oxygen interstitial near the heterointerface of an amorphous Al2O3 film on amorphous InGa3Zn2O8, 2.9 Å into the amorphous Al2O3 from interface 2, bonded to 2 O at charge +2, bonded to 3 Al at charge -2 / DFT-HSE06 (remark: one site in one model; shallow levels aren't counted) / q(E_F = E_VBM), a-InGa3Zn2O8: 2 e / stable charge state with the Fermi level at the conduction band minimum of a-InGa3Zn2O8: -2 e
O-site N near the a-HfO2/a-InGa3Zn2O8 interface, 6.4 Å into the amorphous InGa3Zn2O8 from interface 1 / HISS (remark: one site in one model; shallow levels aren't counted) / q(E_F = E_VBM), a-InGa3Zn2O8: 1 e / stable charge state with the Fermi level at the conduction band minimum of a-InGa3Zn2O8: -1 e